Crystal  Space group  Functional  Result
Ba2Pt2Zn  Fdd2, #43  r²SCAN  shortest Pt–Zn distance 2.61 Å; shortest Ba–Pt distance 3.19 Å
ordered Ba0.2Sr0.5Ca0.3  C2/m, #12  r²SCAN  shortest Sr–Ca distance 4.05 Å; nearest-neighbour Sr–Sr distance 4.05 Å; nearest-neighbour Ba–Ba distance 4.13 Å; nearest-neighbour Ca–Ca distance 4.13 Å